DFT results

a free-standing (101) film of 8 cation layers cut from polar orthorhombic (Pca21) ZrO2, polar axis c, at +3% biaxial strain, bare / one-shot HSE06 on r2SCAN+rVV10 orbitals and geometries (remark: not checked against measurements; it may have no barrier to the lower form; only metastable; the k-mesh can miss a band edge) / electron affinity of the P+ face measured from the bulk EC: 1.10 eV / bulk-referenced electron affinity (negative polarization face): 1.99 eV
freestanding (001)-oriented brookite (Pbca) TiO2 film 6 cation layers thick, indices for (a, b, c) = (9.2, 5.4, 5.1) Å, 3 H2O(ads) per 50 Å² on each side / one-shot HSE06 on r2SCAN+rVV10 orbitals and geometries (remark: not checked against measurements; sensitive to the arrangement of H; one-shot gaps come out too wide in this compound; the k-mesh can miss a band edge) / E_vac − E_CBM(bulk) averaged over both faces: 3.36 eV
a free-standing (111) film of 4 cation layers cut from polar orthorhombic (Pca21) Hf0.5Zr0.5O2, polar axis c, Hf and Zr in alternate planes, bare / r2SCAN+rVV10 (remark: not checked against measurements; the k-mesh can miss a band edge) / electron affinity of the P+ face measured from the bulk EC: 2.00 eV / bulk-referenced electron affinity (negative polarization face): 3.50 eV
vacuum-separated HfO2 (-101) slab containing 7 cation layers and constructed from the monoclinic structure (space group P21/c), no adsorbates / one-shot HSE06 on r2SCAN+rVV10 orbitals and geometries (remark: not checked against measurements; the k-mesh can miss a band edge) / E_vac − E_CBM(bulk) averaged over both faces: 2.04 eV